Simulation summary

V₆PtAu (Pm3̄, cubic)
functional: r²SCAN
formation enthalpy: -0.30 eV/atom

Rb₂Li₂SnO₄ (P1̄, triclinic)
functional: HSE
formation enthalpy: -1.68 eV/atom

Y₃CoPd₂Pb₃ (P6̄2m, hexagonal)
functional: r²SCAN
formation enthalpy: -0.64 eV/atom

Lu2CuFeO5 (Pmn21)
functional: r²SCAN
formation enthalpy: -2.68 eV/atom

CeRh₆Sb (Fm3̄m, cubic)
functional: GGA-PBE
formation enthalpy: -0.42 eV/atom

KF₂ (I4/mmm, tetragonal)
functional: r2SCAN+rVV10
formation enthalpy: -2.06 eV/atom

Ti4AlAs (I422)
functional: r²SCAN
formation enthalpy: -0.58 eV/atom

Na₂AgI₄ (Cm, monoclinic)
functional: r²SCAN
formation enthalpy: -0.92 eV/atom

Rb₂CuFeCl₆ (Fm3̄m, cubic)
functional: r2SCAN+rVV10
formation enthalpy: -1.58 eV/atom

matlockite (PbClF) (P4/nmm, tetragonal)
functional: r2SCANh
formation enthalpy: -2.04 eV/atom
measured: formation enthalpy = -534.7 kJ/mol, or -1.847 eV/atom (298 K)

Ca₂CN (C2/m, monoclinic)
functional: r²SCAN
formation enthalpy: -0.68 eV/atom

LiCr₂Te₄ (C2/m, monoclinic)
functional: GGA-PBE
formation enthalpy: -0.38 eV/atom

BiZnO₂Cl (P4mm, tetragonal)
functional: HSE06+D3
formation enthalpy: -1.38 eV/atom

calcium ferrite-type MgAl2O4 (Pnma)
functional: r²SCAN
formation enthalpy: -3.17 eV/atom
measured: MgAl2O4 (spinel, Fd-3m): formation enthalpy = -553 kcal/mol, or -3.43 eV/atom (298 K)

LiOsWO₆ (Pbcn, orthorhombic)
functional: HSE06+D3
formation enthalpy: -1.62 eV/atom

HgCdS₂ (I4̄2d, tetragonal)
functional: r2SCAN+rVV10
formation enthalpy: -0.49 eV/atom